## bare cubic TaN(100), distorted, surface Ta atom (bonded to 5 N, and to Si of the adsorbate; 0.6 Å below the adsorbate-free surface's top heavy atom) beside intact adsorbed SiCl4, coverage 0.65 per nm²
r²SCAN+rVV10 results
remark: the thin slab distorts; the surface is metastable, as it has a lower form; partly dissociated, with a bond stretched by over 18%; at best metastable, as a reacted form is lower
minimum Ta–N bond length: 2.16 Å
largest bond length d(Ta–N): 2.34 Å
interatomic distance of the Ta-Si bond (substrate to adsorbate): 2.80 Å

## Ta2O5 (amorphous, 4.7 surface OH per nm²), Ta atom (in C6H18N3Ta; bonded to 3 N, and to 2 O of the surface) of the adsorbed product of the step O-H* + O-Ta(NMe2)4* → (O)2Ta(NMe2)3* + HNMe2 (earlier: Ta(NMe2)5 binds at O-H and loses NMe2 as HNMe2), adsorbate coverage of 0.79 per nm²
r²SCAN+rVV10 results
remark: one small patch, and a learned potential made the glass; the surface is metastable, as it has a lower form; the product may have lower forms
minimum Ta–N bond length: 1.94 Å
largest bond length d(Ta–N): 1.97 Å
min. Ta-O bond length (to surface): 1.94 Å
d_max(Ta–O) to the surface: 2.25 Å
height along the surface normal, measured from the adsorbate-free slab's topmost heavy atom: 0.0 Å